{"formula": "Ca3InGeI5", "sg": "P3m1", "xc": "optB86b-vdW", "energy of formation [eV per atom]": -1.3}
{"formula": "KY2NbO6", "sg": "Pnnm", "xc": "r2SCAN", "energy of formation [eV per atom]": -3.2}